With DFT (r2SCAN), we obtain for CaLaGaO4 in Pnma a √⟨u_a²⟩ of Ga at 298 K of 0.078 Å, a root-mean-square displacement of gallium atoms along b at 298 K of 0.079 Å, an rms displacement of Ga along c at 298 K of 0.065 Å, a √⟨u_a²⟩ of O at 298 K of 0.089 Å, a root-mean-square displacement of oxygen atoms along b at 298 K of 0.087 Å and an rms displacement of O along c at 298 K of 0.083 Å.